DFT results

Crystal & Case & Method & Remark & Reaction energy of the conversion [eV] \\
\hline
α-Al2O3 (0001), clean surface & reaction Al* + ZrCl4(g) → [1 Zr in Al's place, with 1 Cl adsorbed]* + AlCl3(g) at a top Al atom (originally bonded to 3 O), periodic surface cell, 1.37 nm² in area & RPBE//r2SCAN+rVV10 & not checked against measurements & -0.32 \\